Calculated properties

compound, symmetry, case, method, remark, result
monoclinic TiCo2Se3, "P21/m, No. 11", "isolated sheet, number of layers: 1", r²SCAN+rVV10, -, magnetic moment per atom 0.6 μ_B/atom
YMn2GeSi, -, "(100)-oriented film, film thickness ~8 Å", PBEsol+DMFT, -, long-time d-shell moment in the paramagnet (maximum over sites) 3.036 μB; instantaneous d-shell moment (maximum over sites) 3.280 μB
orthorhombic CdHgO2, "Pmmn, No. 59", -, rev-vdW-DF2, -, ΔE_f -0.7 eV/atom
orthorhombic GaSF, "Pnnm, No. 58", -, r²SCAN+D3(BJ), -, conduction-band effective mass 0.35 m_e
trigonal PbMn2O6, "P-31m, No. 162", "(11-20) surface plane, t_film = 4.9 Å", HSE06 hybrid DFT, not the ground state, calculated band gap 2.0 eV
tetragonal MnFe8, "I4/mmm, No. 139", "(100) surface plane, t_film = 8.4 Å", HSE06 hybrid DFT, -, magnetic moment per atom 3.0 μ_B/atom
tetragonal InSn3Te4, "P4/mmm, No. 123", "Ge atom occupying a Sn lattice site (site 1 of 2), 1 out of 12", DFT (PBEsol), -, energy of substitution 0.5 eV
tetragonal Sr2MnO3F, "P4/nmm, No. 129", "(100) surface plane, t_film = 7.6 Å", optB88-vdW, not the ground state, valence band maximum below the vacuum level 3.5 eV
rhombohedral Sc2InSe, "R-3m, No. 166", "Ge atom occupying an In lattice site, 1 out of 7", HSE06 hybrid DFT, -, average DOS within approximately ±0.4 eV of the Fermi level 0.348 states/eV per atom
tetragonal Zr2TiIn, "P4/mmm, No. 123", -, GAM, -, average DOS within approximately ±0.4 eV of the Fermi level 1.185 states/eV per atom
monoclinic Cu2HgSiTeS3, "Cm, No. 8", -, r2SCAN meta-GGA, doubtful, directional harmonic mean hole mass ⟨1/m_h*⟩⁻¹ 0.749 m_e
tetragonal Nb4VGe3, "I4/mcm, No. 140", "(101) surface plane, t_film = 11.2 Å", N12, doubtful: it includes the strain energy of another functional's geometry, surface energy γ 2.3 J/m^2
tetragonal Y2Pd4ZnSi3, "P-4m2, No. 115", "neutral Y self-interstitial, supercell of 30 atoms", r2SCAN meta-GGA, -, maximum displacement of a host atom from its unrelaxed position 2.380 Å
Y5Si3, P63/mcm, "Sb substituting for Si, 1 in 12", r²SCAN-L, doubtful: it includes the strain energy of another functional's geometry, energy of substitution -0.7 eV
tetragonal YRhPO, "P4/nmm, No. 129", "(100) surface plane, t_film = 7.8 Å", MS-B86bl, doubtful: it includes the strain energy of another functional's geometry, surface energy γ 1.1 J/m^2
tetragonal BaSrPo2, "P4/mmm, No. 123", -, PBEsol+D3, -, θ_D from the mean sound velocity 165.4 K
tetragonal Ir4Ni, "I4/m, No. 87", -, DFT (PBEsol), -, bulk modulus B 356 GPa
orthorhombic V4WRu, "Cmmm, No. 65", -, MACE-MPA-0 (machine-learned potential), -, Hill shear modulus 91.60 GPa; aggregate Young's modulus Y (VRH) 245.2 GPa; Poisson's ratio (Voigt–Reuss–Hill average) 0.339; v_L (polycrystal) 6.247 km s⁻¹; shear sound speed (polycrystalline) 3.085 km s⁻¹; θ_D from the mean sound velocity 427.3 K
hexagonal CaPtP, "P63/mmc, No. 194", -, SevenNet-l3i5 (machine-learned potential), -, min. optical phonon freq. at Γ (imag. as negative) 46.09 1/cm
trigonal dipalladium silicide, "P31m, No. 157", "Fe atom occupying a Pd lattice site (11-fold site), 1 out of 18", DFT (PBEsol), -, "cell length a 6.436 Å; c-axis lattice parameter 3.463 Å; ⟨d_NN⟩ (dopant site, 11-fold coordination) 2.705 Å; volume change per atom -0.516 %"
monoclinic Ti2CrN3, "C2/m, No. 12", -, AM05, -, average DOS within approximately ±0.4 eV of the Fermi level 0.466 states/eV per atom; near-E_F spin polarization -8.92 %; maximum spin magnetic moment on a single atom 1.930 μB
orthorhombic Ag2GeSSe2, "Cmc21, No. 36", "In atom occupying a Ge lattice site, 1 out of 6", DFT-LDA, doubtful: it includes the strain energy of another functional's geometry, energy of substitution -0.5 eV
ZnSnSb2, I-42d, "Mg substituting for Zn, 1 in 10", r2SCAN meta-GGA, -, energy of substitution -0.4 eV
GeSi4O10, Cm, "N substituting for O (site 3 of 7), 1 in 20", SevenNet-0+D3(BJ) (machine-learned potential), -, energy of substitution 5.3 eV